DFT results

According to r²SCAN, the (20-1) face of B2MgO6Sr2 in No. 12 (terminated by O (out of BO), with B (out of BO) and Sr beneath) has an E_surf of 1.17 J m⁻². According to r²SCAN, the (110) surface of Sr2CoZnN in P4/mmm (ending in half a plane of Sr over CoZnN) has an E_surf of 0.86 J m⁻². According to r²SCAN, the (021) surface of B33 TiNi in Cmcm (ending in Ni over Ti) has an E_surf of 2.76 J m⁻². At the r²SCAN level, the (110) surface of NdZn2 in Imma (ending in Zn over Nd) shows an E_surf of 1.21 J m⁻². According to r2SCAN+rVV10, the (1110) face of ordered MgTe0.2Se0.8 in No. 119 (Mg5TeSe4-terminated, with Mg5TeSe4 beneath) has an E_surf of 0.58 J m⁻². According to r²SCAN, the (010) surface of RuMo2S4 in P-1 (ending in S over MoS) has an E_surf of 0.37 J m⁻². According to r2SCAN+rVV10, the (100) face of MoN2O8 in No. 14 (O-terminated, with ON beneath) has an E_surf of 0.10 J m⁻². According to r²SCAN, the (011) face of F22Sr5Zr3 in No. 18 (F-terminated, with 2 F, F and F beneath) has an E_surf of 0.49 J m⁻². At the r²SCAN level, the (10-10) face of Mn3Ni in No. 194 (MnNi-terminated, with 2 Mn beneath) shows an E_surf of 1.92 J m⁻². According to r²SCAN, the (10-11) face of PuS in No. 166 (terminated by a half-occupied layer of Pu, with S beneath) has an E_surf of 1.53 J m⁻². According to r²SCAN, the (0001) face of Si7Zr10 in No. 162 (terminated by a half-occupied layer of Zr, with Zr3Si3 beneath) has an E_surf of 1.76 J m⁻². At the r2SCAN+rVV10 level, the (010) face of AgP2S6V in No. 13 (Ag-terminated, with 2 S beneath) shows an E_surf of 0.37 J m⁻².